Q: What does PBEsol on HSE06 geometries give for a Ga–Sb defect pair (Ga_Sn–Sb_Sn) in tetragonal rutile SnO2 (charge +1, spin 1/2, about Cs symmetry, nucleus: Sn with 6 O at 2.05 to 2.09 Å, 4.72 Å from the atom with the most spin, mean of 2 alike) (remark: the isotropic part lacks core polarization)?
A: The a_iso(¹¹⁹Sn) is 35.0 MHz and the ¹¹⁹Sn dipolar hyperfine coupling T (A∥ = a_iso + 2T) is -0.14 MHz.